## monoclinic CaMg5Se6 (space group C2/m), +0.8% biaxial strain in the (100) plane
hybrid DFT (HSE06) results
atomic volume: 21.5 Å³ per atom

## tetragonal CoAu4Ni2Cu (space group P4mm)
optPBE-vdW results
atomic volume: 14.8 Å³ per atom

## tetragonal SrTa2O6 (space group P4/mmm)
optB88-vdW results
enthalpy of formation: -3.46 eV/atom

## Cr5Fe3 (space group Cmmm)
DFT (r2SCAN) results
remark: doubtful
longitudinal sound velocity vl (polycrystalline): 5.754 km s⁻¹
S-wave velocity of the polycrystalline material: 3.661 km s⁻¹
Debye temperature from elastic wave velocities: 519.0 K

## tetragonal Cs2RbTaOF5 (space group I4mm)
revTPSS results
remark: doubtful: a missing or small moment may come from starting with too little spin, or none
calculated band-gap energy: 0.00 eV

## tetragonal LaCuCoP2 (space group I-4m2)
DFT (r2SCAN) results
remark: doubtful: it relaxed to a cell whose proportions differ from the given one's by over 8%
electronic density of states near the Fermi level (within about 0.2 eV): 0.668 states/eV per atom

## monoclinic Rh2FeSe6 (space group C2/m)
DFT-PBEsol results
remark: doubtful: the average over energy may be far from the value at the Fermi level itself, and can even change the other way
electronic density of states near the Fermi level (within about 0.2 eV): 0.358 states/eV per atom

## rhombohedral In2Ga2Al3Sb7 (space group R3m)
hybrid DFT (HSE06) results
calculated band-gap energy: 0.70 eV

## tetragonal Mn3N2 (space group I4/mmm)
DFT-PBEsol results
calculated band-gap energy: 0.00 eV

## trigonal La2STeH2 (space group P-3m1), +3% uniaxial strain along [1-100]
evGW0@r2SCAN results
calculated band-gap energy: 3.03 eV

## K2CdSnI6 (space group R3), +2% biaxial strain in the (0001) plane
DFT-PBEsol results
orientationally averaged effective hole mass (harmonic average): 0.686 mₑ
E_strain: 2.405 meV/atom
average in-plane stress (σxx + σyy)/2 (tensile > 0): 0.486 GPa

## wurtzite AlP, -2.25% biaxial strain in the (0001) plane
DFT-PBEsol results
remark: without LO-TO splitting
highest-frequency Γ mode without LO–TO splitting: 452 1/cm

## orthorhombic Ti5NbC2As2 (space group Amm2)
DFT-PBEsol results
calculated band-gap energy: 0.00 eV

## monoclinic Fe3Co4Pd (space group Pm)
PET-OMat-S (machine-learned potential) results
lowest optical phonon frequency at Γ (imaginary shown as negative): 80.31 1/cm

## orthorhombic Nd2Ru2Al (space group Immm), at 5 GPa
DFT (r2SCAN) results
magnetic moment: 1.26 μ_B/atom

## Sc6O6SeS2 (space group P-31m)
hybrid DFT (HSE06) results
calculated lowest direct bandgap: 2.926 eV

## monoclinic PdPt2SbTe (space group P21/m)
rMS-RPBEl results
remark: doubtful: the cells may differ in a second way, such as a distortion that only some of them made, so their differences needn't come from the stated change
electronic density of states near the Fermi level (within about 0.2 eV): 0.413 states/eV per atom

## cubic Nb6FePd (space group Pm-3)
DFT (LDA) results
electronic density of states near the Fermi level (within about 0.2 eV): 0.846 states/eV per atom

## orthorhombic MnFe8Ni3 (space group Pmmm), at 2.5 GPa
DFT (r2SCAN) results
atomic volume: 11.5 Å³ per atom

## triclinic C10H8Br2Cl2N2Pt (space group P-1), at 1 GPa
HSE06+D3(BJ) results
remark: without LO-TO splitting
highest-frequency Γ mode without LO–TO splitting: 3252 1/cm

## monoclinic Mg2SnSi2O8 (space group C2/m)
DFT-PBEsol results
electron effective mass m*: 0.39 mₑ

## Mn4GaC2As (space group P-6m2), at 4.5 GPa
DFT-PBEsol results
calculated band-gap energy: 0.00 eV

## orthorhombic TaTiRu2 (space group Pmma), +1% biaxial strain in the (010) plane
PET-MAD-S 1.6 (machine-learned potential) results
E_strain: 2.919 meV/atom
average in-plane stress (σxx + σyy)/2 (tensile > 0): 2.983 GPa

## trigonal SnPtS4 (space group P3m1), -2% biaxial strain in the (0001) plane
rev-vdW-DF2 results
lattice parameter a: 3.549 Å
cell parameter along the c axis: 11.40 Å
ρ: 5.904 g/cm^3
nearest-neighbor distance averaged over all atoms: 2.476 Å
shortest Pt–neighbor distance in the first coordination shell: 2.396 Å
longest Pt–X distance (X = first-shell neighbor): 2.399 Å